Simulation summary

1. wurtzite ZnO in P63mc, vacancy of Zn, charge -1, spin 1/2, about Cs symmetry, nucleus: O with 4 Zn at 1.96 to 1.99 Å, 3.01 Å from the atom with the most spin, mean of 2 alike: HSE06 principal ¹⁷O hyperfine value (smallest in size) 1.65 MHz, principal ¹⁷O hyperfine value (middle in size) 1.72 MHz, principal ¹⁷O hyperfine value (largest in size) -15.1 MHz, core-polarization part of the isotropic ¹⁷O hyperfine coupling 4.66 MHz
2. a-In–Ga–Zn–O with cation ratio In:Ga:Zn = 1:3:2, O atom (bonded to 1 In, 1 Ga and 1 Zn; 2.59 Å from the defect) at an O vacancy (charge 0; the missing O was bonded to 3 In and 1 Ga; nearest metals Ga at 1.7 Å, In at 2.2 Å, In at 2.5 Å, In at 2.6 Å and Zn at 3.1 Å): LAK on r2SCAN geometries (remark: such values missed their lab check; a learned potential made the glass) quadrupole coupling C_Q of ¹⁷O 5.20 MHz
3. the aqueous cleavage of the Si-O bond of SiF3-OSi(OH)F2 (a cluster model of SiO2) by HF, 3 further explicit waters, etchant at 1 mol/L, associative path: ωB97M-V/C-PCM//B3LYP-D4 (remark: this method missed its lab check) Gibbs energy barrier at 25 °C (largest rise from the reactants or any minimum reached first) 29.8 kJ/mol, log10 of the Eyring rate per bond in s⁻¹ (25 °C, 1 mol/L of etchant) 7.6
4. H-passivated Si(111) surface with one H per top-layer Si, ordered monolayer of the alkene C8H8 (Si-H* + R-CH=CH2 → Si-CH2CH2R*, R = phenyl): r2SCAN+rVV10 on rev-vdW-DF2 geometries (remark: not checked against measurements; a small difference, which magnifies errors) reaction energy per added molecule (on going from 3.13 to 3.91 per nm², negative if favourable) -2.2 eV, reaction energy per added molecule (on going from 3.91 to 5.21 per nm², negative if favourable) -0.8 eV
5. alpha-quartz silicon dioxide in P3221, no. 154, nitrogen-lithium pair (N(O)–Li(i)), charge +1, C1 symmetry: RPBE at r2SCAN's lattice mean distance from N to 2 Si neighbours (for the defect's N) 1.729 Å
6. adsorbed H2 on Rh(111): detailed balance with unit sticking on RPBE//rev-vdW-DF2 (remark: the same calculation in rev-vdW-DF2 missed its lab check on binding energies) log10 of the desorption rate constant in s⁻¹ (200 °C) 12.0, log10 of the desorption rate constant in s⁻¹ (300 °C) 12.3, log10 of the desorption rate constant in s⁻¹ (400 °C) 12.6
7. Cl_O defect in melt-quenched amorphous InGaZnO4 (quench rate: 3 K/ps), Fermi level at the conduction band minimum, against ½Cl2 and ½O2: DD-PBE0 (remark: a learned potential made the glass; not checked against measurements) standard deviation over sites of the formation energy (charge +1) 0.63 eV
8. gas-phase reaction SiMe3(NHiPr) → SiMe3 + NHiPr: a collision-limit estimate on ωB97M-V//PBE0-D3(BJ) (remark: not checked against measurements) log10 of an upper bound on the high-pressure rate constant in s⁻¹ (200 °C) -28.4, log10 of an upper bound on the high-pressure rate constant in s⁻¹ (300 °C) -20.0, log10 of an upper bound on the high-pressure rate constant in s⁻¹ (400 °C) -14.1
9. cubic yttrium(III) oxide in Ia-3, no. 206, interstitial phosphorus (P(i)), with the pure elements as reservoirs: rev-vdW-DF2 with HSE06 band edges (remark: a lower state may be missing; an unsure finite-size correction; not checked against measurements) formation energy with Fermi level in mid gap 2.90 eV, most stable charge with Fermi level in mid gap 3 e
10. amorphous In-Zn oxide (In:Zn = 1:1), O atom (bonded to 2 In and 3 Zn at 1.97 to 2.37 Å), defect-free, quenched sample 4: r2SCAN (remark: such values missed their lab check; a learned potential made the glass) quadrupole coupling C_Q of ¹⁷O -1.66 MHz, field-gradient asymmetry η 0.42
11. aluminum (Al) in Fm-3m, no. 225, tellurium substitutional (Te(Al)): r2SCAN relaxation volume (216-site supercell) 15.2 Å³, distance from the defect atom to the nearest Al atom 2.93 Å
12. NbI5 adsorbate on NbSi2(10-12), Si-terminated: rev-vdW-DF2 (remark: this method missed its lab check on binding energies; some starts fell apart, so it may be short-lived) harmonic free energy of adsorption at 10 Pa (200 °C) -2.08 eV, harmonic free energy of adsorption at 10 Pa (300 °C) -1.79 eV, harmonic free energy of adsorption at 10 Pa (400 °C) -1.50 eV